DFT results

Formula	Symmetry	Case	Theory	Result
Ca3LaSb3	P213	-	HSEsol	ε_inf 11.81; lowest optical phonon frequency at Γ 53 cm⁻¹; ω_max(Γ) with LO–TO splitting 201 cm⁻¹
NaPb2LaSnSe5	#1	(112) facet	DFT (r2SCAN)	specific surface energy 0.29 J m-2